DFT results

| formula | space group | system | functional | mean atomic volume [Å³ per atom] |
|---|---|---|---|---|
| rhombohedral ordered AlP0.5As0.5 | #160 | -1.5% uniaxial deformation along [0001] | DFT-PBE | 22.0 |